Simulation summary

PBEsol gives the point defect $\mathrm{V_{O}}^{×}$ (4-fold site) in hexagonal lanthanum oxide (30-atom supercell, La-rich conditions) an E$_{f}$ of 0.8 eV.
SevenNet-l3i5 (machine-learned potential) predicts that the point defect $\mathrm{V_{Te}}^{×}$ (next to 3 Bi) in manganese bismuth telluride MnBi$_{2}$Te$_{4}$ (space group R$\bar{3}$m) (28-atom supercell, referenced to the pure elements) (remark: doubtful: it includes the strain energy of another functional's geometry) has an E$_{f}$ of 0.9 eV.
AM05 predicts that the point defect $\mathrm{Ti_{Zr}}^{×}$ in chromium titanium zirconium nitride CrTiZrN$_{3}$ (space group P3m1) (24-atom supercell, referenced to the pure elements) (remark: doubtful: it includes the strain energy of another functional's geometry) has an E$_{f}$ of 0.2 eV.
BLYP gives the point defect $\mathrm{V_{Mg}}^{×}$ in chalcopyrite magnesium silicon arsenide (32-atom supercell, referenced to the pure elements) (remark: doubtful: it includes the strain energy of another functional's geometry) an E$_{f}$ of 2.8 eV.
PBEsol gives the point defect $\mathrm{H_{i}}^{×}$ in HfSnGe$_{2}$O$_{8}$ (space group C2) (24-atom supercell, referenced to the pure elements) (remark: doubtful: it relaxed to a cell whose proportions differ from the given one's by over 8%) an E$_{f}$ of 1.5 eV.
PBE+D3(BJ) gives the point defect $\mathrm{V_{Mo}}^{×}$ (site 2 of 2) in WMo$_{3}$S$_{6}$Se$_{2}$ (space group P$\bar{6}$m2) (36-atom supercell, referenced to the pure elements) an E$_{f}$ of 6.8 eV.
PBEsol gives the point defect $\mathrm{Ba_{Sr}}^{×}$ in barium strontium titanium oxide BaSrTiO$_{4}$ (space group I4mm) (35-atom supercell, referenced to the pure elements) an E$_{f}$ of 0.3 eV.
PBEsol gives the point defect $\mathrm{V_{Si}}^{×}$ (site 2 of 2) in ordered Ge$_{0.25}$Si$_{0.75}$O$_{2}$ (space group C2) (24-atom supercell, referenced to the pure elements) (remark: doubtful: it includes the strain energy of another functional's geometry) an E$_{f}$ of 15.6 eV.
r2SCAN predicts that a neutral As-on-In antisite (site 1 of 6) in In6PAs3Sb2 (space group P3m1) (36-atom cell, from the pure elements) has an E$_{f}$ of 0.7 eV.
PBE predicts that the point defect $\mathrm{Ge_{Sn}}^{×}$ in ordered Sn$_{0.5}$Ge$_{0.5}$O$_{2}$ (space group Cmmm) (24-atom supercell, referenced to the pure elements) (remark: doubtful: it includes the strain energy of another functional's geometry) has an E$_{f}$ of -0.7 eV.
PBEsol gives a neutral W vacancy in WMoN2 (space group P63/mmc) (32-atom cell, from the pure elements) an E$_{f}$ of -0.6 eV.
LDA gives the point defect $\mathrm{Ir_{Ni}}^{×}$ (site 3 of 3) in titanium iridium nickel silicide Ti$_{4}$IrNi$_{3}$Si$_{4}$ (space group Pm) (24-atom supercell, referenced to the pure elements) (remark: doubtful: it includes the strain energy of another functional's geometry) an E$_{f}$ of -0.4 eV.
r²SCAN+D3(BJ)-ATM predicts that the point defect $\mathrm{V_{O}}^{×}$ in cubic antiperovskite Na$_{3}$OCl (40-atom supercell, referenced to the pure elements) has an E$_{f}$ of 5.6 eV.
PET-OMat-S (machine-learned potential) gives a neutral Ge vacancy (site 3 of 4) in Ge2Si (space group C2/m) (36-atom cell, Si-rich) an E$_{f}$ of 2.5 eV.
PBE gives the point defect $\mathrm{Li_{i}}^{×}$ in ordered GaP$_{0.5}$Sb$_{0.5}$ (space group P$\bar{4}$m2) (32-atom supercell, referenced to the pure elements) an E$_{f}$ of -0.1 eV.
r2SCAN predicts that the point defect $\mathrm{Pd_{i}}^{×}$ in PdCd$_{3}$ intermetallic (space group Pm$\bar{3}$m) (32-atom supercell, Pd-rich conditions) has an E$_{f}$ of 1.3 eV.
PBE gives the point defect $\mathrm{W_{Mo}}^{×}$ (next to 4 Nb and 4 W) in Nb$_{2}$W$_{3}$Mo$_{2}$ intermetallic (space group R3m) (28-atom supercell, referenced to the pure elements) (remark: doubtful: it includes the strain energy of another functional's geometry) an E$_{f}$ of 0.1 eV.
PBEsol predicts that a neutral Nb vacancy defect (5-fold site) in Nb3MoCN2 (space group No. 107) (vs. pure elements, 35 atoms/cell) has an E$_{f}$ of 2.9 eV.
r2SCAN gives the point defect $\mathrm{V_{Cu}}^{×}$ in copper hydride Cu$_{2}$H (space group C2/m) (36-atom supercell, H-rich conditions) an E$_{f}$ of 0.6 eV.
r2SCAN predicts that the point defect $\mathrm{V_{O}}^{×}$ (site 3 of 3) in Ruddlesden–Popper Ba$_{3}$Zr$_{2}$O$_{7}$ (24-atom supercell, referenced to the pure elements) has an E$_{f}$ of 6.5 eV.
LDA predicts that the point defect $\mathrm{Ge_{Bi}}^{×}$ in GeBiSbS$_{4}$ (space group R3m) (28-atom supercell, referenced to the pure elements) (remark: doubtful: it includes the strain energy of another functional's geometry) has an E$_{f}$ of 0.5 eV.
PBEsol gives the point defect $\mathrm{V_{Rh}}^{×}$ in IrRh$_{4}$Al$_{5}$ intermetallic (space group P4/m) (30-atom supercell, referenced to the pure elements) an E$_{f}$ of 2.0 eV.
PET-OMat-S (machine-learned potential) gives a neutral Ge-on-Si antisite (6-fold site) in Ge3Si3N8 (space group Imm2) (28-atom cell, from the pure elements) an E$_{f}$ of 2.6 eV.
PBEsol gives a neutral As-on-Ga antisite (site 2 of 2) in InGaAlAs3 (space group Pm) (24-atom cell, from the pure elements) an E$_{f}$ of 1.9 eV.